Simulation summary

Task: estimate the r²SCAN result for Cs2MgPb (Cmcm).
Answer: total magnetic moment per atom 0.00 Bohr magnetons per atom

Q: What does GGA-PBE give for K2PtPb (Cmcm)?
A: The total magnetic moment per atom is 0.00 Bohr magnetons per atom.

Q: What does r2SCAN+U give for BaCoSiO4 (barium cobalt orthosilicate) (#6)?
A: The volumetric mass density is 4.52 g cm⁻³.

Task: estimate the r²SCAN result for W10Os2C7 (tungsten osmium carbide) (#166).
Answer: volumetric mass density 17.19 g cm⁻³, E_compound − E_competing phases 99 meV atom⁻¹, cohesive energy (E_coh) 7.89 eV atom⁻¹ and density of states at the Fermi level 0.31 per eV per atom

Task: estimate the r2SCAN+D4 result for LiOH·3H2O (#1).
Answer: E_form -1.18 eV atom⁻¹

Task: estimate the a study of an altermagnet's splitting in HSE06 (with r2SCAN+U+rVV10's k-mesh correction) result for Mn2OCl2 (#70).
Answer: mean altermagnetic spin-splitting energy calculated with the HSE06 hybrid functional 0.091 eV

Task: estimate the HSE06 result for tetragonal spinel Rh2CuO4.
Answer: computed band gap 1.51 eV

Task: estimate the r²SCAN result for PmPd2Cu3 (Imm2).
Answer: volumetric mass density 9.46 g cm⁻³, E_compound − E_competing phases 26 meV atom⁻¹ and density of states at the Fermi level 0.259 per eV per atom

Task: estimate the r²SCAN result for CaTc2C2 (calcium technetium carbide) (#70).
Answer: volumetric mass density 6.30 g cm⁻³, cohesive energy (E_coh) 6.05 eV atom⁻¹ and density of states at the Fermi level 0.58 per eV per atom

Task: estimate the r2SCAN+D4 result for Bi5La3O8Te4 (#8).
Answer: total magnetic moment per atom 0.00 Bohr magnetons per atom

Task: estimate the HSE06 result for LiBeSO4F (#2).
Answer: atomic volume 11.2 Å³ per atom

Task: estimate the r²SCAN result for Cu3FeSnS5 (copper iron tin sulfide) (#21).
Answer: volumetric mass density 4.55 g cm⁻³, E_compound − E_competing phases 17 meV atom⁻¹ and cohesive energy (E_coh) 3.90 eV atom⁻¹

Task: estimate the r2SCAN+U result for AgFeF5 (C2/m).
Answer: volumetric mass density 4.29 g cm⁻³ and E_compound − E_competing phases 21 meV atom⁻¹

Q: What does GGA-PBE give for KMn2O5 (P-1)?
A: The atomic volume is 13.7 Å³ per atom.

Q: What does GGA-PBE give for NaMn3O6 (Cm)?
A: The computed band gap is 0.83 eV.

Task: estimate the r2SCAN+U result for ScMnNa2O3F (#186).
Answer: net magnetic moment per magnetic atom with unconstrained spin directions 0.00 Bohr magnetons

Task: estimate the AFQMC on cohesion (with the RPA's size correction) result for LiBO2 (I-42d).
Answer: AFQMC cohesive energy 5.92 eV atom⁻¹ and fraction of the cohesive energy due to electron correlation 28 %

Task: estimate the a learned potential, harmonic, on a structure that the potential relaxed and DFT didn't result for K2Tl8Se5 (potassium thallium selenide) (#97).
Answer: lowest Γ-point optical phonon frequency from a machine-learned potential (negative if imaginary) 18 cm⁻¹, MLIP highest zone-center phonon frequency without the non-analytical correction 162 cm⁻¹, lowest phonon frequency at cell-doubling wavevectors from a machine-learning potential (negative if imaginary) -12 cm⁻¹, largest imaginary phonon frequency from a machine-learning potential (given as negative, 0 if none) -12 cm⁻¹ and upper limit of the phonon spectrum predicted by an ML potential 175 cm⁻¹

Task: estimate the HSE06 result for CsK2As7 (cesium potassium arsenide) (#146).
Answer: computed band gap 2.20 eV

Task: estimate the r2SCAN+rVV10 result for VHTe2 (#194).
Answer: computed band gap 0.90 eV

Q: What does GGA-PBEsol give for EuPO4 (I41/amd)?
A: The Hubbard-I f-to-conduction-band excitation energy is 9.0 eV.

Task: estimate the HSE06 result for Ga2Ba3O5Cl2 (#139).
Answer: computed minimum direct band gap 3.30 eV

Task: estimate the PBE0 result for Ruddlesden-Popper Al2La2SrO7.
Answer: computed band gap 5.22 eV

Q: What does GGA-PBE give for intermetallic K2NiBi2 (#63)?
A: The atomic volume is 33.9 Å³ per atom.